{"formula": "KGeO6I", "sg": "P312", "xc": "MACE-MPA-0 (machine-learned potential)", "single-crystal elastic constant C44 [GPa]": 11.84, "Hill-averaged Poisson ratio": 0.277, "v_L (polycrystal) [km s⁻¹]": 4.595, "S-wave velocity of the polycrystalline material [km s⁻¹]": 2.553, "Θ_D (elastic) [K]": 338.3}
{"formula": "Ti2Ni", "sg": "I4/mmm", "case": "+2.4% biaxial strain in the (001) plane, other dimensions held", "xc": "HSE", "remark": "without LO-TO splitting", "maximum zone-center phonon frequency (no LO-TO splitting) [cm⁻¹]": 315}
{"formula": "Mg2YAg", "sg": "F-43m", "xc": "vdW-DF-C09", "average volume per atom [Å^3/atom]": 21.5}
{"formula": "ZrTa", "sg": "P4/nmm", "case": "on the lattice of ZrMo", "xc": "GGA-PBEsol", "ρ(300 K) [uOhm cm]": 28.8}
{"formula": "In4Al3As2Sb5", "sg": "R3m", "xc": "MACE-MPA-0 (machine-learned potential)", "enthalpy of formation [eV per atom]": -0.16}
{"formula": "TiMo5", "sg": "P2/m", "xc": "r²SCAN", "mean density of states in a window of roughly ±0.4 eV centred on E_F [states/eV per atom]": 0.497}
{"formula": "Sr2PbGeO4", "sg": "Pmm2", "xc": "PBEsol+D3", "remark": "doubtful: it includes the strain energy of another functional's geometry", "SrGeO2–SrPbO2 mixing energy (Pmmn endmembers as reference) [meV/atom]": -1.194}
{"formula": "Ba2MgAl7", "sg": "P-4m2", "xc": "LDA", "remark": "doubtful", "mean density of states in a window of roughly ±0.2 eV centred on E_F [states/eV per atom]": 0.281}
{"formula": "CuAl2 (copper dialuminide)", "sg": "Cmcm", "xc": "BEEF-vdW", "theoretical band gap [eV]": 0.00, "experiment": "CuAl2 (CuAl2 type, I4/mcm): band gap 0 eV (a metal, no gap)"}
{"formula": "BaCaAg2Te2F2", "sg": "P4mm", "xc": "r2SCANh", "theoretical E_g^dir [eV]": 2.362}
{"formula": "Na2Ag2TiSe4", "sg": "C222", "xc": "r²SCAN", "remark": "without LO-TO splitting", "maximum zone-center phonon frequency (no LO-TO splitting) [cm⁻¹]": 324}
{"formula": "LaCo2Ge2", "sg": "I4/mmm", "xc": "PBEsol+DMFT", "largest persistent d-electron local moment in the paramagnet [μB]": 0.281, "largest instantaneous d-shell magnetic moment [μB]": 1.440, "quasiparticle mass renormalization": 1.407}
{"formula": "BaYAgS3", "sg": "Cmcm", "xc": "GGA-PBEsol", "electron effective mass m* [m_0]": 0.71}
{"formula": "K2HfCl2I4", "sg": "C2/m", "xc": "r²SCAN", "minimum distance from Cl to its nearest neighbors [Å]": 2.426, "maximum first-shell Cl–neighbour separation r_max [Å]": 2.426}
{"formula": "PbCd2SeTe2", "sg": "Cm", "xc": "r²SCAN", "lowest ω_opt(Γ) (< 0 if imaginary) [cm⁻¹]": 22.87, "⟨ε_∞⟩": 7.466, "long-wavelength index of refraction (isotropic average)": 2.732}
{"formula": "Sc2CoAg", "sg": "P4/mmm", "case": "at 1.5 GPa", "xc": "GGA-PBEsol", "magnetization M [μB/atom]": 0.09}
{"formula": "TiVMo2O6", "sg": "R3", "case": "+1.2% biaxial strain in the (0001) plane", "xc": "PET-OMat-S (machine-learned potential)", "lowest ω_opt(Γ) (< 0 if imaginary) [cm⁻¹]": 168.2}
{"formula": "KCuCl2", "sg": "I-42d", "case": "+0.75% biaxial strain in the (001) plane", "xc": "DD-RSH-CAM", "theoretical E_g^dir [eV]": 5.266}
{"formula": "CaAlLaAg", "sg": "P4mm", "case": "on the lattice of CaMgLaAg", "xc": "HSE", "remark": "doubtful", "mean density of states in a window of roughly ±0.2 eV centred on E_F [states/eV per atom]": 0.429, "mean carrier speed at the Fermi energy [10⁵ m/s]": 3.737}
{"formula": "NaTlSe2", "sg": "P-6m2", "xc": "MACE-MPA-0 (machine-learned potential)", "enthalpy of formation [eV per atom]": -0.56}
{"formula": "Ge7STe6", "sg": "R-3m", "xc": "r²SCAN", "average volume per atom [Å^3/atom]": 25.5}
{"formula": "MnW3B8", "sg": "Fmmm", "xc": "HISS", "remark": "not the ground state", "theoretical band gap [eV]": 0.00}
{"formula": "Sr2Bi2O7", "sg": "Imma", "case": "-0.8% uniaxial strain along [001]", "xc": "r²SCAN", "remark": "without LO-TO splitting", "maximum zone-center phonon frequency (no LO-TO splitting) [cm⁻¹]": 681}
{"formula": "Ba2GeO4 (barium orthogermanate)", "sg": "I4/mmm", "case": "+2% uniaxial strain along [001], other dimensions held", "xc": "GGA-PBEsol", "remark": "without LO-TO splitting", "maximum zone-center phonon frequency (no LO-TO splitting) [cm⁻¹]": 499}
{"formula": "RhSi2", "sg": "I4/mcm", "xc": "PBEsol+DMFT", "largest persistent d-electron local moment in the paramagnet [μB]": 0.000, "largest instantaneous d-shell magnetic moment [μB]": 1.171, "quasiparticle mass renormalization": 1.032}
{"formula": "Ga4Al", "sg": "C2/m", "xc": "r²SCAN", "average volume per atom [Å^3/atom]": 17.3}
{"formula": "CsMgAgS2", "sg": "Cmme", "case": "+3% biaxial strain in the (010) plane", "xc": "HISS+SOC", "lowest ω_opt(Γ) (< 0 if imaginary) [cm⁻¹]": 18.48}
{"formula": "MoPt2", "sg": "Immm", "case": "-1% uniaxial strain along [100]", "xc": "PBEsol+SOC", "mean density of states in a window of roughly ±0.2 eV centred on E_F [states/eV per atom]": 0.628, "mean carrier speed at the Fermi energy [10⁵ m/s]": 4.918}
{"formula": "Nb2AlC", "sg": "R-3m", "case": "+1.5% biaxial strain in the (0001) plane", "xc": "PET-MAD-S 1.6 (machine-learned potential)", "strain energy [meV/atom]": 5.169, "mean in-plane stress (negative in compression) [GPa]": 3.846}
{"formula": "Cd2GeSiP4", "sg": "I-4", "xc": "r²SCAN", "enthalpy of formation [eV per atom]": -0.23}
{"formula": "Ag2RhCu", "sg": "P4mm", "xc": "PET-OMat-S (machine-learned potential)", "remark": "without LO-TO splitting", "maximum zone-center phonon frequency (no LO-TO splitting) [cm⁻¹]": 216}
{"formula": "AuGeBi", "sg": "P3m1", "xc": "WC", "remark": "without LO-TO splitting", "maximum zone-center phonon frequency (no LO-TO splitting) [cm⁻¹]": 166}